Computed values

## Ti4Mn in I4/m
r²SCAN results
Ti 3d orbital occupancy per atom: 3.0
band center ε_3d − EF of occupied Ti states: -1.41 eV
Mn 3d orbital occupancy per atom: 6.1
band center ε_3d − EF of occupied Mn states: -1.55 eV

## Sr3Pd8Pt in R-3m
r²SCAN results
interband part of Im ε(ω) at a photon energy of 0.5 eV: 64
interband part of Im ε(ω) at a photon energy of 0.75 eV: 38
interband part of Im ε(ω) at a photon energy of 1 eV: 43
interband part of Im ε(ω) at a photon energy of 1.25 eV: 37
interband part of Im ε(ω) at a photon energy of 1.5 eV: 24
interband part of Im ε(ω) at a photon energy of 2 eV: 19